Calculated properties

At the r²SCAN+rVV10//rev-vdW-DF2 level, CH4 adsorbed on the Co/Si-terminated CoSi(100) surface (remark: the same calculation in rev-vdW-DF2 missed its lab check; the slab's lower magnetic state isn't used) shows an adsorption energy (negative if bound) of -0.30 eV.
At the RPBE//r²SCAN+rVV10 level, an inhibitor layer of acetone (bound by acetone → C3H5O* + ½ H2) on bare Cu(111) surface (lateral cell area: 1.48 nm²) (remark: r2SCAN+rVV10 missed its lab check on layers' densities and losses) shows a reaction energy per added molecule (from 0 to 0.7 per nm²) of 1.27 eV, a reaction energy per added molecule (from 0.7 to 1.3 per nm²) of 1.24 eV, a reaction energy per added molecule (from 1.3 to 2 per nm²) of 1.26 eV, a reaction energy per added molecule (from 2 to 2.7 per nm²) of 1.15 eV, a reaction energy per added molecule (from 2.7 to 3.4 per nm²) of 1.30 eV and a reaction energy per added molecule (from 3.4 to 4 per nm²) of 1.39 eV.
At the PBEsol ΔSCF on r²SCAN+rVV10 geometries level, an N atom (in NH2; bonded to 2 H, and to 2 Ru of the surface) of reacted NH (turned into NH2 (with H from the slab, on Ru)) on Ru(0001), with a full layer of H in fcc hollows (coverage 0.99 per nm²) (remark: not checked against measurements; other products may be lower) shows a core-level N 1s binding-energy shift (relative to N bonded to 3 H in gaseous NH3, after adding the adsorbate-free surface's work function) of -2.21 eV.
At the PBE0-D3(BJ)//ωB97X-D3(BJ) level, the gas-phase dissociative ionization e⁻ + GeEtCl3 → GeCl3⁺ + C2H5 + 2 e⁻ (remark: not checked against measurements) shows a thermochemical threshold energy at 0 K of 11.65 eV.
At the r2SCAN meta-GGA level, C interstitial at the (112) coherent twin boundary in Nb (Im-3m) (with an in-plane translation away from the ideal structure) (remark: not checked against measurements; may be too low, as whole planes slid; may not be converged with the cell's size) shows a segregation energy (on the lowest site in the fault, negative if bound) of 0.007 eV.
According to DFT (PBEsol), an adsorbed Zr atom on Al/Zr-terminated ZrAl(111) (CrB type) (bulk-terminated, minimum-surface-energy termination) (remark: the same calculation in r2SCAN missed its lab check on pure metals' adatoms; uses lower magnetic states in which it wasn't relaxed) has a migration barrier (along [10-1]) of 0.55 eV, an activation energy of diffusion, formation plus migration (along [10-1], stoichiometric crystal at 300 °C) of 1.73 eV, a migration barrier (across [10-1]) of 1.35 eV and an activation energy of diffusion, formation plus migration (across [10-1], stoichiometric crystal at 300 °C) of 2.53 eV.
At the r²SCAN+rVV10 level, a T-phase (P42/nmc) ZrO2 (110) film with 6 layers of metal ions and vacuum on both sides (3.6 × 3.6 × 5.2 Å cell setting, +3% equibiaxial strain, adsorbate-free, no symmetry breaking allowed) (remark: not checked against measurements; keeps its phase only while its symmetry is held) shows a spacing between cation layers 1 and 2 (counted from the surface, mean of both faces) of 2.560 Å, a spacing between cation layers 2 and 3 (counted from the surface, mean of both faces) of 2.537 Å and a spacing between cation layers 3 and 4 (counted from the surface, mean of both faces) of 2.529 Å.
According to r²SCAN+rVV10, Pca2₁ HfO2 with 3.12% Sr on cation sites, compensated by vacancies on 1.56% of O sites ((111) film, +3% epitaxial strain, one Hf31SrO63 SQS supercell) has a mean Bader charge of Sr of 1.59 e, a mean Bader charge of Hf of 2.73 e and a mean Bader charge of O of -1.37 e.
According to HSE06-D3(BJ)//r²SCAN+rVV10, the etch step (*Si)(*SiH)SiH2 + H(g) → (*Si)SiH3 + *SiH• (H• breaking the Si-Si chain bond; once the site has reacted with 1 H2) on Si(110), with one H on each top Si atom (1.25 nm² cell) (remark: not checked against measurements) has a reaction energy (from the separated reactants to the product, at the best site found) of -0.93 eV.
According to LAK on r²SCAN geometries, an In atom (neighbours O at 2.06, 2.12, 2.15, 2.17, 2.17 and 2.27 Å; nearest metal In at 3.11 Å; 3.91 Å from the defect) at an O vacancy (charge +1; the missing O was bonded to 1 In and 3 Zn; nearest metals Zn at 1.8 Å, In at 2.0 Å, Zn at 2.5 Å, Zn at 2.8 Å and Zn at 3.7 Å) in a-InGaZnO (In:Ga:Zn = 5:1:6) (remark: a learned potential made the glass; it may ionize in a larger cell; this form is never the stable one in HSE06) has a net s spin on the atom (in its PAW sphere) of 0.001 electrons, a net p spin on the atom (in its PAW sphere) of 0.001 electrons and a net d spin on the atom (in its PAW sphere) of 0.001 electrons.
At the DFT (PBEsol) level, perovskite SrTiO3 with 1 Ba for Sr in 4 formula units ((110) film at -2% biaxial strain, space group Pmm2, pseudocubic axes a ≤ b) (remark: the same calculation in PBEsol on the r2SCAN+rVV10 structure missed its lab check; for one orientation of the dopants) shows an optical permittivity along a of 6.11, an optical permittivity along b of 6.11 and an optical permittivity along c of 6.35.
According to r²SCAN+rVV10//rev-vdW-DF2, the reaction Ti(CH3)Cl* → TiCl* + CH3* on Al-terminated γ-TiAl(110) (remark: this method puts whole depositions too far uphill; the energy of spin polarization is rev-vdW-DF2's; the slab's lower magnetic state isn't used) has a reaction energy (each species adsorbed separately) of 0.90 eV.
According to DD-PBE0 on HSE06 geometries, a complex of aluminum on the silicon site and copper at an interstitial site in α-quartz SiO2 (charge -1, spin 1/2, about C2 symmetry, nucleus: O with 2 Si at 1.62 Å, 4.59 Å from the atom with the most spin, mean of 2 alike) (remark: this charge is never the stable one) has an isotropic ¹⁷O hyperfine coupling a of -4.27 MHz, an axial ¹⁷O hyperfine coupling b (A∥ = a + 2b) of -1.14 MHz, a quadrupole coupling eQVzz/h of ¹⁷O of -5.09 MHz and a net spin on the atom (in its Voronoi cell) of 0.006 electrons.
At the scalar-relativistic r²SCAN level, an isolated neutral Ge–Rh atom pair (lowest state found, impact parameter b = 0, vs. Ecm) (remark: not checked against measurements) shows a distance of closest approach (at 1 eV) of 1.688 Å, a distance of closest approach (at 3 eV) of 1.632 Å, a distance of closest approach (at 10 eV) of 1.505 Å, a distance of closest approach (at 30 eV) of 1.328 Å, a distance of closest approach (at 100 eV) of 1.095 Å and a distance of closest approach (at 300 eV) of 0.859 Å.
According to scalar-relativistic r²SCAN, an isolated neutral Ar–Cs atom pair (projectile: Cs, target: Ar at rest, energy: lab frame, scattering: classical, potential: repulsive part, state: lowest found) (remark: not checked against measurements) has a nuclear stopping cross section (at 433 eV) of 811 eV Å², a nuclear stopping cross section (at 1298 eV) of 1390 eV Å², a nuclear stopping cross section (at 4327 eV) of 2230 eV Å² and a nuclear stopping cross section (at 12981 eV) of 3230 eV Å².
According to HSE06 hybrid DFT, an O atom (bonded to 2 Ga at 1.87 to 1.96 Å and 1 In at 2.24 Å; 2.7 Å from the defect's centre; 2.5 Å into the amorphous InGa3Zn2O8 from the interface) at an O vacancy (charge 0; 2.5 Å into the amorphous InGa3Zn2O8 from the interface) in a stack of a-HfO2 on a-InGa3Zn2O8 (remark: one small model of the interface) has an intrinsic-atomic-orbital (IAO) charge of O (ground state) of -0.86 e.
At the r²SCAN + Boltzmann transport with a constant relaxation time level, CaPd2As2 (I4/mmm) (at the r2SCAN equilibrium geometry) (remark: this method missed its lab check on Hall coefficients for a constant mean free path) shows an ordinary weak-field Hall coefficient at 295 K (negative if electron-like) (field along a) of -0.385 ×10⁻¹⁰ m³/C, an ordinary weak-field Hall coefficient at 295 K (negative if electron-like) (field along c) of -0.339 ×10⁻¹⁰ m³/C and an ordinary weak-field Hall coefficient at 295 K (negative if electron-like) (averaged over directions) of -0.370 ×10⁻¹⁰ m³/C.
According to HSE06 hybrid DFT, fluorine on the oxygen site in monoclinic HfO2 (global-minimum configuration found for each charge state) (remark: the supercell may bias an open shell's anisotropy; not checked against measurements) has a lowest principal value of the elastic dipole (positive if it expands the crystal) (charge 0) of 0.0 eV, a middle principal value of the elastic dipole (positive if it expands the crystal) (charge 0) of 1.5 eV and a highest principal value of the elastic dipole (positive if it expands the crystal) (charge 0) of 5.0 eV.
According to r2SCAN meta-GGA, the fcc Cu(111) / 3 atomic planes of N-terminated rock-salt TiN(111) / hcp Ru(0001) junction (bottom-to-top order, 13:9:12 commensurate interface supercell (surface cells per layer), max. strain 2.5%, layer-to-layer twist of close-packed rows 14°, then 30°) (remark: this method missed its lab check; an idealized interface) has a work of adhesion (between the lower Cu and the TiN) of 2.26 J/m² and a work of adhesion (between the TiN and the upper Ru) of 5.15 J/m².
At the transition-state theory on optB88-vdW//r²SCAN+rVV10 level, the reaction [C4H9S]* + Zr(NMe2)4 → NMe2* + [C4H9S]Zr(NMe2)3 (Zr(NMe2)4 = tetrakis(dimethylamido)zirconium) at a full inhibitor layer of butanethiol (bound by BuSH → C4H9S* + ½ H2; 5.6 per nm²), less one molecule per cell, on bare TiN(100) (1.78 nm² cell, gas at 10 Pa) (remark: not checked against measurements; a higher saddle may lie on the way; from a constrained structure, not a true saddle; its electronic state is in doubt; the reference layer relaxed to a lower form; with estimated vibrations) shows a Arrhenius activation energy of the reaction from the adsorbed state (250 °C) of 3.29 eV and a log10 of the rate constant of the reaction from the adsorbed state in s⁻¹ (250 °C) of -24.2.
At the HSE06 hybrid DFT level, a silicon vacancy near the interface between SiO2 and Si0.75Ge0.25(001) strained to the Si lattice (in the Si0.75Ge0.25, 4.8 Å away from interface 2, site bonded to 1 germanium and 3 silicon atoms) (remark: one site in one model; one charge is only metastable; a nearby site is lower; a lower state of another sort isn't counted; this method missed its lab check) shows a vertical level above valence band of Si0.75Ge0.25 (charge +1 to 0) of 0.13 eV, a relaxation energy after the vertical transition (charge +1 to 0) of 0.29 eV and a mass-weighted displacement ΔQ between the charge states (+1/0) of 7.6 amu^½ Å.
According to r2SCAN meta-GGA, Pca2₁ HfO2 with 6.25% Er on cation sites, compensated by vacancies on 1.56% of O sites ((111) film, +2% epitaxial strain, one Hf30Er2O63 SQS supercell) (remark: not checked against measurements) has a mean static permittivity (at fixed strain) of 25.1, a static permittivity normal to the film (at fixed strain) of 23.1, a mean optical permittivity of 4.63, a static permittivity along the long axis a (at fixed strain) of 20.4, a static permittivity along b (at fixed strain) of 26.6 and a static permittivity along the polar axis c (at fixed strain) of 28.3.
According to DFT (PBEsol), copper at an interstitial site in GaAs (q = +1) (remark: rough, as it relaxed to another structure than r2SCAN's; that move may be an artifact of one k-point) has a distance from Cu to As (the 4 nearest As) of 2.51 Å and a distance from Cu to Ga (the 6 nearest Ga) of 2.88 Å.
According to DFT-LDA, wurtzite-structure GaN containing 12.5 at.% magnesium and 12.5 at.% silicon relative to total cations (fully relaxed Ga36Mg6Si6N48 supercell, one special quasi-random structure) (remark: the same calculation in r2SCAN+rVV10 missed its lab check) has an optical permittivity perpendicular to c of 5.41 and an optical permittivity along c of 5.60.
According to a collision-limit estimate on ωB97M-V//PBE0-D3(BJ), the gas-phase reaction ScCl3 → ScCl2 + Cl (remark: not checked against measurements) has a log10 of an upper bound on the high-pressure rate constant in s⁻¹ (200 °C) of -37.1, a log10 of an upper bound on the high-pressure rate constant in s⁻¹ (300 °C) of -27.7 and a log10 of an upper bound on the high-pressure rate constant in s⁻¹ (400 °C) of -21.0.
According to HSE06 hybrid DFT, Pca2₁ ZrO2 with 3.12% Mg on cation sites, compensated by vacancies on 1.56% of O sites (zero external stress, one Zr31MgO63 SQS supercell, one domain, index 1 for the long axis and 3 for the polar axis, pointing along P relative to fluorite) (remark: not checked against measurements) has a piezoelectric constant d33 of -1.3 pm/V, a piezoelectric constant d31 of -4.3 pm/V, a piezoelectric constant d32 of -2.7 pm/V, a piezoelectric constant d15 of -4.3 pm/V, a piezoelectric constant d24 of 7.5 pm/V and a piezoelectric constant d33,f of a clamped film (along c) of -3.21 pm/V.
At the DFT (PBEsol) level, cobalt at the (001) twist boundary (Σ5) of fcc rhodium (substitutional (Rh replaced), solute loading 2.77 atoms per nm²) shows a magnetic moment of the Co solute of 1.62 μB.
At the PBE0-D3(BJ)/SMD//B3LYP-D4 level, HF2⁻-induced splitting of Si(OH)F2-OSiH3 (SiO2 model cluster) at its Si–O bond under aqueous conditions (extra explicit waters: 6, etchant: 1 M, mechanism: associative) (remark: this method missed its lab check; in ωB97M-V/SMD it lies below a neighboring minimum, so is no barrier from that side) shows a Gibbs energy of the third transition state relative to the separated reactants (H transfer, 25 °C) of 1.7 kJ/mol.
According to r2SCAN meta-GGA, an O atom (bonded to 2 In and 1 Ga; 3.82 Å from the defect) at an O vacancy (charge +2; the missing O was bonded to 2 In, 1 Ga and 1 Zn; nearest metals Zn at 2.5 Å, In at 2.8 Å, Ga at 2.8 Å, In at 3.3 Å and In at 3.5 Å) in amorphous In-Ga-Zn oxide (In:Ga:Zn = 3:2:1) (remark: such values missed their lab check; a learned potential made the glass; includes a lasting rearrangement of the glass) has a quadrupole coupling C_Q of ¹⁷O of 4.98 MHz and a field-gradient asymmetry η of 0.17.
According to HSE06 ΔSCF on r²SCAN geometries, a Ga atom (neighbours O at 1.81, 1.84 and 1.87 Å; H at 1.63 Å; nearest metal Zn at 3.03 Å; 1.63 Å from the defect) at an O vacancy holding one H (charge +1; as H on metal; the missing O was bonded to 2 In and 1 Ga; nearest metals Ga at 1.8 Å, In at 2.3 Å, In at 2.7 Å, Zn at 3.2 Å and In at 3.5 Å) in amorphous InGaZnO4 with a low mass density of 4.75 g cm⁻³ (remark: not checked against measurements; a learned potential made the glass; without the cell's charged background, about 0.2 eV higher per unit of positive charge) has a core-level Ga 2p binding-energy shift (relative to its element's mean in the defect-free film) of 0.46 eV.
At the r2SCAN meta-GGA level, a Ga atom (neighbours O at 1.83, 1.84, 1.85 and 1.89 Å; nearest metal Zn at 3.00 Å; 3.2 Å from the defect) at interstitial H (charge 0; as H on metal; nearest metals Zn at 1.7 Å, Zn at 1.8 Å, Ga at 3.2 Å, Ga at 3.3 Å and Ga at 3.3 Å) in amorphous Ga-Zn-O with Ga:Zn = 1:1 (remark: a learned potential made the glass; the structure isn't a minimum in HSE06; this method's Ga and In couplings were 30 to 70% too small in two measured radicals; the isotropic part lacks core polarization; this form is never the stable one in HSE06) shows an isotropic ⁶⁹Ga hyperfine coupling of -24.3 MHz, a principal ⁶⁹Ga hyperfine value (smallest in size) of -23.1 MHz, a principal ⁶⁹Ga hyperfine value (middle in size) of -24.3 MHz and a principal ⁶⁹Ga hyperfine value (largest in size) of -25.4 MHz.
At the ωB97M-V/SMD//B3LYP-D4 level, Ge–O bond breaking by H3PO4(aq) in the oxide of SiGe modeled as a Ge(OH)3-OSiH3 cluster (extra explicit waters: 3, etchant: 1 M, mechanism: associative) (remark: this method missed its lab check; the change with temperature is unreliable) shows a Gibbs energy barrier at 80 °C (largest rise from the reactants or any minimum reached first) of 52.4 kJ/mol, a log10 of the Eyring rate per bond in s⁻¹ (80 °C, 1 mol/L of etchant) of 5.1, a Gibbs energy barrier at 160 °C (largest rise from the reactants or any minimum reached first) of 71.8 kJ/mol and a log10 of the Eyring rate per bond in s⁻¹ (160 °C, 1 mol/L of etchant) of 4.3.